DFT results

intermetallic NiAu (P4/nmm); DFT-PBEsol; D(E) averaged from about 0.2 eV below to about 0.2 eV above E_F: 1.070 states/eV per atom; average v_F: 2.671 10⁵ m/s; electron spin polarization in an energy window around E_F: -59.47 %; magneto-crystalline anisotropy energy (MAE) per volume (positive values favour an easy axis): 1.396 MJ/m³; orbital magnetic moment of the most magnetic element: 0.049 μ_B
intermetallic Fe₄Pd₄Ni (I4/mmm); HISS; D(E) averaged from about 0.2 eV below to about 0.2 eV above E_F: 0.222 states/eV per atom; electron spin polarization in an energy window around E_F: -1.29 %; maximum spin magnetic moment on a single atom: 3.402 μ_B
(010)-oriented intermetallic Co₃Cu₄ surface (Imm2), 8.9 Å slab; DFT-r2SCAN; D(E) averaged from about 0.2 eV below to about 0.2 eV above E_F: 0.651 states/eV per atom; electron spin polarization in an energy window around E_F: -56.76 %; maximum spin magnetic moment on a single atom: 2.020 μ_B
(110)-oriented intermetallic MgPtNiAl surface (F4̄3m), 8.5 Å slab; r2SCAN+rVV10; D(E) averaged from about 0.2 eV below to about 0.2 eV above E_F: 0.376 states/eV per atom
(112̄0)-oriented Sc₄GaC₂Sb surface (P6̄m2), 8.3 Å slab; DFT (LDA); D(E) averaged from about 0.2 eV below to about 0.2 eV above E_F: 0.401 states/eV per atom
(112̄0)-oriented intermetallic RuCoNi₂ surface (R3̄m), 7.6 Å slab; mTASK; D(E) averaged from about 0.2 eV below to about 0.2 eV above E_F: 0.901 states/eV per atom; electron spin polarization in an energy window around E_F: -40.99 %; maximum spin magnetic moment on a single atom: 2.153 μ_B
FeAlGe (P4/nmm), (001) surface, 10.9 Å film; rev-vdW-DF2; D(E) averaged from about 0.2 eV below to about 0.2 eV above E_F: 0.580 states/eV per atom
PtNiZn3 (C2/c), (110) surface, 8.2 Å film; HSE12; D(E) averaged from about 0.2 eV below to about 0.2 eV above E_F: 0.225 states/eV per atom